DFT results

We ran r²SCAN on LuYO₂(O₂) (Cm) and found that its hole-polaron mass m_pol is 6.8 mₑ.
When defect chalcopyrite CdAl₂Te₄ is calculated with r2SCAN+rVV10 and r2SCAN, the hole-polaron mass m_pol is 0.79 mₑ.
When AgCuGa₂Se₄ (I-4) is calculated with r²SCAN, the hole-polaron mass m_pol is 0.49 mₑ.
When spinel CdRh₂O₄ is calculated with r²SCAN, the hole-polaron mass m_pol is 4.1 mₑ.
When AlPS4 (P222) is calculated with r2SCAN+rVV10 and r2SCAN, the hole-polaron mass m_pol is 2.4 mₑ.
When Zn₂HfO₄ (C2/m) is calculated with r²SCAN, the hole-polaron mass m_pol is 3.5 mₑ.
When BS₂ (P2₁/c) is calculated with r2SCAN+rVV10 and r2SCAN, the hole-polaron mass m_pol is 3.3 mₑ.
When Ba₂In₅As₅ (Pnma) is calculated with r2SCAN+rVV10 and r2SCAN, the hole-polaron mass m_pol is 0.79 mₑ.
When CaMg(TeO₃)₂ (C2/c) is calculated with r²SCAN, the hole-polaron mass m_pol is 8.6 mₑ.
We ran r²SCAN on InAsO₄ (Cmcm) and found that its hole-polaron mass m_pol is 6.4 mₑ.
We ran r2SCAN+rVV10 and r2SCAN on ZrS₃ (Cmcm) and found that its hole-polaron mass m_pol is 2.4 mₑ.
We ran r²SCAN on Na₂PtH₆ (Fm-3m) and found that its hole-polaron mass m_pol is 3.9 mₑ.